DFT results

Formula	Symmetry	Case	Functional	Remark	Result
a-SiO2 terminated by OH at an areal density of 4.1 nm⁻²	-	band of the symmetric Si-C stretch of CH3 bonded to Si (mixed with the motion of the slab's own bonds; one mode per cell) at the reacting site after the step O-H* + SiMe3(OEt) → O-SiMe3* + EtOH, simulation cell of 1.5 nm²	DFT-PBEsol	such values missed their lab check in r2SCAN+rVV10; one small patch, and a learned potential made the glass; the product may have lower forms; less sure, as it couples to atoms that were held	wave number (harmonic) 585 cm-1
diamond cubic Si	Fd-3m	Sn on Si's site next to interstitial N, charge 0, Cs symmetry, local vibrational mode: the highest of 3	RPBE at r2SCAN's lattice	-	harmonic vibrational frequency (64-site supercell, single k-point) 907 cm-1
β-Si3N4(0001) with 6.0 NH2 and 6.0 NH per nm²	-	band of the antisymmetric Si-N stretch of N bonded to Hf and two Si (one mode per cell) at the reacting site before the step N-HfCl3* + NH3 → N-HfCl2(NH2)* + HCl (earlier: HfCl4 binds at N-H and loses Cl as HCl), 1.5 nm² cell	DFT-PBEsol	such values missed their lab check in r2SCAN+rVV10	wave number (harmonic) 1032 cm-1